Simulation summary

* LiZnI₃ (space group C222₁, #20): r2SCAN+rVV10 D_calc 4.33 g/cc, cohesive energy of the solid 2.48 eV atom⁻¹